Computed values

Formula	Space group	System	Functional	Result
Cu1 Ga1 S1 Se1	Aem2, orthorhombic	-	DFT-PBE	crystallographic density Dx 4.781 g/cm^3; average distance from each atom to its closest neighbor 2.342 angstrom; cell parameter a 7.816 angstrom; lattice constant b 7.864 angstrom; c 11.04 angstrom
Pb2RuNbO6	P4/mmm	-	PW91	magnetic moment 0.11 μB/atom
Ta5Mo3	R32	-	DFT (LDA)	density of states within about 0.2 eV of the Fermi energy 1.070 states/eV per atom
Nb1 O8 Ru3	Cmmm, orthorhombic	under biaxial strain of +1% in the (100) plane	GFN1-xTB (tight binding)	strain energy per atom 1.923 meV atom⁻¹; average in-plane stress (tensile positive) 3.045 GPa